{"compound": "Nb8As3P5", "space_group": "Cm, monoclinic", "method": "DFT-PBE", "computed E_gap [eV]": 0.00}
{"compound": "Tl2SnCl6 (thallium hexachlorostannate)", "space_group": "Fm-3m, cubic", "system": "+1.6% biaxial strain in the (110) plane, other dimensions held", "method": "HSE06@PBE", "computed E_gap [eV]": 3.78}
{"compound": "Sb2Br2ClI3", "system": "free-standing 2D crystal", "method": "PBE+D3", "computed E_gap [eV]": 2.34}
{"compound": "Fe6CuSn4", "space_group": "R-3m, rhombohedral", "method": "DFT (LDA)", "computed E_gap [eV]": 0.00}
{"compound": "Ta2Zr4CN5", "space_group": "P3m1, trigonal", "method": "DFT-r2SCAN", "computed E_gap [eV]": 0.00}
{"compound": "4H-silicon carbide", "space_group": "P63mc, hexagonal", "system": "at 10 GPa", "method": "GW (G0W0@PBE)", "computed E_gap [eV]": 3.09, "lab value": "SiC (4H, P63mc) at ambient pressure: band gap = 3.3 eV (approximate)"}
{"compound": "HfSSe", "space_group": "P3m1, trigonal", "system": "P3m1 order with 25% unlike pairs", "method": "PBE+D3(BJ)", "computed E_gap [eV]": 0.19}
{"compound": "Na2SeO", "space_group": "P-6m2", "method": "revPBE+D3(BJ)", "computed E_gap [eV]": 0.44}
{"compound": "Pb3ZrHf2O9", "space_group": "Amm2", "method": "r2SCANh", "computed E_gap [eV]": 3.74}
{"compound": "wurtzite cadmium sulfide", "system": "+1.5% biaxial strain in the (0001) plane, other dimensions held", "method": "DFT-PBEsol", "computed E_gap [eV]": 0.91, "lab value": "unstrained CdS (P63mc): band gap = 2.4 eV (295 K)"}
{"compound": "Cd6S3Se2Te", "space_group": "Cm, monoclinic", "system": "+1% uniaxial strain along [100], other dimensions held", "method": "HSE06@PBE", "computed E_gap [eV]": 1.17}
{"compound": "natroxalate (NaCO2)", "method": "HSE06@PBE", "computed E_gap [eV]": 5.23}